Computed values

WSSe (R3m, rhombohedral), 2D sheet, 1 layer / LDA (remark: doubtful) / average electron effective mass: 0.64 mₑ
Al₃P₂As (Imm2, orthorhombic) / WC (remark: doubtful) / average electron effective mass: 0.32 mₑ
MgPb3I8 (P2/m) / revPBE+D3(BJ) / average electron effective mass: 0.40 mₑ
ordered Sn₀.₅Ge₀.₅Se (P2₁/m, monoclinic) / rev-vdW-DF2 (remark: doubtful) / average electron effective mass: 0.22 mₑ